Computed values

compound; system; theory; Ru 3d5/2 core-level binding energy relative to E_F (calibrated against one experimental peak) [eV]; Ru 3d5/2 BE shift from the substrate signal [eV]
Ru(0001), with a quarter layer of O in hcp hollows (2×2); "surface Ru atom (bonded to H and 9 Ru; 1.2 Å below the adsorbate-free surface's top heavy atom) beside intact adsorbed C2H6, coverage 0.99 per nm²"; PBEsol ΔSCF on r²SCAN+rVV10 geometries; 279.62; -0.38